Pt(111) with 5.6 Cl per nm² on its terrace, etch step *PtCl3 + *Cl → PtCl4(g) (the Pt is an adatom, and takes Cl from the terrace), 1.07 nm² cell
functional: r²SCAN+rVV10
remark: its electronic state is in doubt
Pt-Cl distance at the transition state (a bond that the reaction forms): 2.59 Å
Pt-Cl distance at the transition state (a bond that the reaction breaks): 2.82 Å
lower bound on the transition state's imaginary frequency: 78 cm-1